Calculated properties

| formula | system | functional | result |
|---|---|---|---|
| gaseous SbCl3(NMe3) | name: trichloro(trimethylamine)antimony | ωB97M-V//ωB97X-D3(BJ) | N 2p contribution to the orbital from which the electron is removed in vertical ionisation 33 %; Cl 3p contribution to the orbital from which the electron is removed in vertical ionisation 24 %; Sb 5s contribution to the orbital from which the electron is removed in vertical ionisation 13 %; Sb 5p contribution to the orbital from which the electron is removed in vertical ionisation 13 %; H 1s contribution to the orbital from which the electron is removed in vertical ionisation 9 %; rms radius of the hole orbital for vertical ionization 2.5 angstrom |
| gaseous Si(OMe)3(Me-amd) | name: (N,N'-dimethylacetamidinato)trimethoxysilane | ωB97M-V//ωB97X-D3(BJ) | N 2p contribution to the orbital from which the electron is removed in vertical ionisation 80 %; H 1s contribution to the orbital from which the electron is removed in vertical ionisation 10 %; C 2p contribution to the orbital from which the electron is removed in vertical ionisation 6 %; rms radius of the hole orbital for vertical ionization 1.9 angstrom |
| gaseous Ti(NMe2)3(O2CH) | name: tris(dimethylamido)(formato)titanium | ωB97M-V//ωB97X-D3(BJ) | N 2p contribution to the orbital from which the electron is removed in vertical ionisation 64 %; H 1s contribution to the orbital from which the electron is removed in vertical ionisation 16 %; Ti 3d contribution to the orbital from which the electron is removed in vertical ionisation 13 %; rms radius of the hole orbital for vertical ionization 1.6 angstrom |
| gaseous AsCl2(NiPr2) | name: dichloro(diisopropylamino)arsine | ωB97M-V//ωB97X-D3(BJ) | N 2p contribution to the orbital from which the electron is removed in vertical ionisation 67 %; C 2p contribution to the orbital from which the electron is removed in vertical ionisation 15 %; Cl 3p contribution to the orbital from which the electron is removed in vertical ionisation 9 %; rms radius of the hole orbital for vertical ionization 1.8 angstrom |